First-principles data

When a Si vacancy with added 4 H near the interface of SiO2 on the polar faces of 4H-SiC (0.7 Å into the 4H-SiC from its (0001) silicon-face interface with SiO2 (interface 1)) is calculated with hybrid DFT (HSE06) (remark: one site in one model; one charge is only metastable; the defect moves or rebonds away from this site; includes a wider rearrangement of the stack; its depth differs with its charge; a broken-symmetry spin state; this method missed its lab check), the thermodynamic charge-state transition energy (+3/+2) measured from the valence band top of 4H-SiC is -1.29 eV.